Computed values

With LAK, we obtain for FeNiB (Fmmm, orthorhombic) a density of states N(E) averaged over approximately EF ± 0.4 eV of 0.558 states/eV per atom, a spin polarization near EF of -50.44 % and a maximum local spin moment of 2.522 Bohr magnetons.

With GGA-PBEsol, we obtain for a two-dimensional crystal of Ta2Sn4S10TeSe (remark: doubtful) a work function φ of 5.56 eV.

With GGA-PBE, we obtain for HfZrTiWSi8 (P2, monoclinic) a density of states N(E) averaged over approximately EF ± 0.4 eV of 0.307 states/eV per atom and a formation energy referenced to the C222 phases of Hf2TiWSi8 and Zr2TiWSi8 of 0.120 meV/atom.

Calculations on Te substituting for I in K3ClI2 (P-3m1) (1 in 8) with LDA yield a total spin moment per cell of 1 Bohr magnetons and a maximum local spin moment of 0.334 Bohr magnetons.